1. pristine Ru(0001), band of the C-H stretch of CH3 bonded to C (the higher in wavenumber of 2 such; one mode per cell) at the reacting site after the step AlMe2(OiPr) → AlMe(OiPr)* + Me*, cell area 1.0 nm²: r²SCAN+rVV10 (remark: the product may have lower forms) mean internuclear distance r of the bonds taking part in the stretch 1.095 Å, Cartesian IFC between the bonded atoms in the bond direction 29.5 eV/Å²
2. non-crystalline In–Ga–Zn oxide with [In]:[Ga]:[Zn] = 1:1:4, 11 non-hydroxyl O atoms (those within 4 Å of the defect) at interstitial H (charge -1; as a hydroxyl; nearest metals Zn at 2.3 Å, Zn at 2.7 Å, Zn at 2.7 Å, Ga at 2.8 Å and In at 2.8 Å): DFT-r2SCAN (remark: not checked against measurements; a learned potential made the glass; metals trap two of the electrons, and in HSE06 such forms are almost never as stable as charge +1; includes a lasting rearrangement of the glass; without the cell's charged background, about 0.2 eV higher per unit of positive charge) mean initial-state ΔE$_B$(O 1s) relative to the same atoms with no defect 0.11 eV